{"compound": "baddeleyite-type HfO2", "system": "H in an interstitial position neighboring H in an interstitial position, net spin 1 μB at charge +1 and 0 μB at charge 0, in a metastable form at charge +1", "method": "DFT-r2SCAN", "remark": "one charge is never the lowest (negative U); from an extrapolated curve; such values missed their lab check", "Franck–Condon shift dFC in charge state +1, from the geometry of charge state 0 [eV]": 1.86}
{"compound": "4H-CSi", "system": "Si vacancy, on the quasi-cubic site of Si, net spin 2 μB at charge -2 and 1 μB at charge -3", "method": "HISS", "remark": "such values missed their lab check", "Franck–Condon shift dFC in charge state -2, from the geometry of charge state -3 [eV]": 0.43, "S (q = -2, from the q = -3 geometry)": 5.7, "effective vibrational energy ħΩ of the charge -2 state along the -2/-3 configuration coordinate [meV]": 69, "Franck–Condon shift dFC in charge state -3, from the geometry of charge state -2 [eV]": 0.44, "S (q = -3, from the q = -2 geometry)": 5.6, "effective vibrational energy ħΩ of the charge -3 state along the -2/-3 configuration coordinate [meV]": 72}
{"compound": "A-La2O3", "system": "O vacancy, on the O site with 6 La neighbours at a mean 2.73 Å, net spin 0 μB at charge 0 and 1 μB at charge -1", "method": "DFT-r2SCAN", "remark": "one charge is never the lowest (negative U); one charge would lose its carrier to a band; from an extrapolated curve; such values missed their lab check", "Franck–Condon shift dFC in charge state -1, from the geometry of charge state 0 [eV]": 0.75, "S (q = -1, from the q = 0 geometry)": 23}
{"compound": "beta-N4Si3", "system": "Pd incorporated on the Si sublattice, net spin 1 μB at charge -3 and 0 μB at charge -4", "method": "DD-r2SCAN", "remark": "an unsure charge correction; such values missed their lab check", "Franck–Condon shift dFC in charge state -3, from the geometry of charge state -4 [eV]": 1.26, "S (q = -3, from the q = -4 geometry)": 50, "effective vibrational energy ħΩ of the charge -3 state along the -3/-4 configuration coordinate [meV]": 22, "Franck–Condon shift dFC in charge state -4, from the geometry of charge state -3 [eV]": 1.55, "S (q = -4, from the q = -3 geometry)": 41, "effective vibrational energy ħΩ of the charge -4 state along the -3/-4 configuration coordinate [meV]": 34}